DFT results

We ran r2SCAN+rVV10 on hexagonal SrPtSb [No. 187] and found that its rms displacement at 298 K (Sr, c) is 0.102 Å, its rms displacement at 298 K (Sr, perpendicular to c) is 0.112 Å, its rms displacement at 298 K (Pt, c) is 0.115 Å, its rms displacement at 298 K (Pt, perpendicular to c) is 0.092 Å, its rms displacement at 298 K (Sb, c) is 0.129 Å and its rms displacement at 298 K (Sb, perpendicular to c) is 0.085 Å.
We ran r2SCAN on SnNb2O6 [C2/c] and found that its rms displacement at 298 K (O, a) is 0.085 Å, its rms displacement at 298 K (O, b) is 0.087 Å and its rms displacement at 298 K (O, c) is 0.085 Å.
When orthorhombic GaRhS3 [No. 62] is calculated with r2SCAN, the rms displacement at 298 K (Ga, a) is 0.103 Å, the rms displacement at 298 K (Ga, b) is 0.087 Å, the rms displacement at 298 K (Ga, c) is 0.099 Å, the rms displacement at 298 K (Rh, a) is 0.074 Å, the rms displacement at 298 K (Rh, b) is 0.066 Å and the rms displacement at 298 K (Rh, c) is 0.076 Å.
When monoclinic CsKSiSeS2 [No. 12] is calculated with r2SCAN+rVV10, the rms displacement at 298 K (Si, a) is 0.127 Å, the rms displacement at 298 K (Si, b) is 0.129 Å, the rms displacement at 298 K (Si, c) is 0.141 Å, the rms displacement at 298 K (Se, a) is 0.134 Å, the rms displacement at 298 K (Se, b) is 0.206 Å and the rms displacement at 298 K (Se, c) is 0.140 Å.
When double perovskite Ca2CoWO6 is calculated with r2SCAN+U, the rms displacement at 298 K (Ca, a) is 0.084 Å, the rms displacement at 298 K (Ca, b) is 0.080 Å, the rms displacement at 298 K (Ca, c) is 0.087 Å, the rms displacement at 298 K (Co, a) is 0.069 Å, the rms displacement at 298 K (Co, b) is 0.069 Å and the rms displacement at 298 K (Co, c) is 0.066 Å.
When triclinic Sr3Al3N5 [No. 2] is calculated with r2SCAN, the rms displacement at 298 K (N, a) is 0.079 Å, the rms displacement at 298 K (N, b) is 0.080 Å and the rms displacement at 298 K (N, c) is 0.077 Å.
We ran r2SCAN on orthorhombic CaZrO3 [No. 62] and found that its rms displacement at 298 K (O, a) is 0.083 Å, its rms displacement at 298 K (O, b) is 0.089 Å and its rms displacement at 298 K (O, c) is 0.083 Å.
We ran r2SCAN on orthorhombic SrCaZnP2 [No. 36] and found that its rms displacement at 298 K (Zn, a) is 0.087 Å, its rms displacement at 298 K (Zn, b) is 0.101 Å, its rms displacement at 298 K (Zn, c) is 0.115 Å, its rms displacement at 298 K (P, a) is 0.080 Å, its rms displacement at 298 K (P, b) is 0.087 Å and its rms displacement at 298 K (P, c) is 0.100 Å.
When orthorhombic CuInS2 [No. 33] is calculated with r2SCAN, the rms displacement at 298 K (Cu, a) is 0.130 Å, the rms displacement at 298 K (Cu, b) is 0.131 Å, the rms displacement at 298 K (Cu, c) is 0.126 Å, the rms displacement at 298 K (In, a) is 0.105 Å, the rms displacement at 298 K (In, b) is 0.105 Å and the rms displacement at 298 K (In, c) is 0.103 Å.
When Na5Sn2 [R-3m] is calculated with r2SCAN, the rms displacement at 298 K (Na, c) is 0.229 Å, the rms displacement at 298 K (Na, perpendicular to c) is 0.202 Å, the rms displacement at 298 K (Sn, c) is 0.142 Å and the rms displacement at 298 K (Sn, perpendicular to c) is 0.154 Å.
We ran r2SCAN+rVV10 on Ba2Ca2BiPO [I4mm] and found that its rms displacement at 298 K (P, c) is 0.101 Å, its rms displacement at 298 K (P, perpendicular to c) is 0.100 Å, its rms displacement at 298 K (O, c) is 0.117 Å and its rms displacement at 298 K (O, perpendicular to c) is 0.087 Å.
When triclinic CaNiP2O7 [No. 2] is calculated with r2SCAN+U, the rms displacement at 298 K (Ca, a) is 0.111 Å, the rms displacement at 298 K (Ca, b) is 0.093 Å, the rms displacement at 298 K (Ca, c) is 0.098 Å, the rms displacement at 298 K (Ni, a) is 0.074 Å, the rms displacement at 298 K (Ni, b) is 0.078 Å and the rms displacement at 298 K (Ni, c) is 0.080 Å.
We ran r2SCAN on orthorhombic AgPtRhO4 [No. 74] and found that its rms displacement at 298 K (Rh, a) is 0.062 Å, its rms displacement at 298 K (Rh, b) is 0.064 Å, its rms displacement at 298 K (Rh, c) is 0.064 Å, its rms displacement at 298 K (O, a) is 0.077 Å, its rms displacement at 298 K (O, b) is 0.076 Å and its rms displacement at 298 K (O, c) is 0.078 Å.
We ran r2SCAN on orthorhombic InNbO4 [No. 30] and found that its rms displacement at 298 K (O, a) is 0.077 Å, its rms displacement at 298 K (O, b) is 0.080 Å and its rms displacement at 298 K (O, c) is 0.080 Å.
We ran r2SCAN on orthorhombic CuMnAsS4 [No. 74] and found that its rms displacement at 298 K (As, a) is 0.094 Å, its rms displacement at 298 K (As, b) is 0.130 Å, its rms displacement at 298 K (As, c) is 0.094 Å, its rms displacement at 298 K (S, a) is 0.095 Å, its rms displacement at 298 K (S, b) is 0.095 Å and its rms displacement at 298 K (S, c) is 0.090 Å.
We ran r2SCAN on YAuO3 [P21/m] and found that its rms displacement at 298 K (O, a) is 0.088 Å, its rms displacement at 298 K (O, b) is 0.070 Å and its rms displacement at 298 K (O, c) is 0.077 Å.